Computed values

| crystal | symmetry | method | remark | result |
|---|---|---|---|---|
| MnFeHfN3 | Pmm2 | r2SCAN meta-GGA | the magnetic order is undecided | net spin moment 0.38 μB per atom |
| CoReNb₂B₃(0 1 0) surface | No. 63 | r2SCAN meta-GGA | - | surface energy γ 3.29 J m-2 |
| AlBeNi₂As | No. 156 | r2SCAN meta-GGA | - | shear modulus 77 GPa; Young's modulus 198 GPa |
| GaAuSiO₅ | No. 63 | r2SCAN meta-GGA | - | net spin moment 0.00 μB per atom |
| Sc2Ir5AlB2 | Pmmm | r2SCAN meta-GGA | - | average volume per atom 13.8 Å³ per atom |
| BaSiP₂O₈ | No. 12 | r2SCAN+rVV10 | - | average volume per atom 12.3 Å³ per atom |
| Ca₃SiSe₅ | No. 57 | r2SCAN meta-GGA | - | formation energy -1.70 eV/atom |
| SrCsI₃ | No. 62 | r2SCAN meta-GGA | - | average volume per atom 50.5 Å³ per atom |